Computed values

According to r²SCAN+rVV10, ZrO2 in the antipolar Pbca structure, dual-substituted on the cation sublattice with 6.25% Ba and 6.25% W (relaxed lattice parameters and positions (zero stress), one Zr28Ba2W2O64 SQS, no configurational averaging) has a mean net Bader charge of Ba of 1.55 e, a mean net Bader charge of Zr of 2.68 e, a mean net Bader charge of W of 3.13 e and a mean net Bader charge of O of -1.32 e.

According to r²SCAN+rVV10, Pca2₁ HfO2 with 6.25% Ba on cation sites, compensated by vacancies on 3.12% of O sites (epitaxially strained to the (111) plane of the polar phase at +2% biaxial strain, in its own lowest-energy orientation, single Hf30Ba2O62 SQS) has a mean net Bader charge of Ba of 1.54 e, a mean net Bader charge of Hf of 2.72 e and a mean net Bader charge of O of -1.37 e.